First-principles data

[SCAN] ZrTiSn2S8 (space group C2/m, monoclinic) (remark: doubtful: it includes the strain energy of another functional's geometry): enthalpy of formation = -1.0 eV/atom
[DFT-r2SCAN] YSc2Al2N5 (space group C2/m, monoclinic), -0.5% biaxial strain in the (001) plane: effective mass of electrons = 0.40 m_e